Simulation summary

The (110) surface of LaRhGe in I41md (6.1 Å film) was studied in r²SCAN, where its work function equals 2.37 eV.
Within HSE06, a sheet of FeNiSe4 in C2/m (2 layers) is found to have a work function of 5.33 eV.